Computed values

Within DFT-r2SCAN, C on S's site in Zn4SeS3 (P-43m) (an ordered alloy) is found to have a Q_Bader(C), q = +3 of -0.60 e, a Q_Bader(C), q = 0 of -1.03 e, a Q_Bader(C), q = -1 of -1.22 e and a Q_Bader(C), q = -2 of -1.39 e.
C on Hf's site in HfO2 (Pca21) was studied in DFT-r2SCAN (remark: this charge state isn't settled), where its Q_Bader(C), q = +4 equals 2.34 e.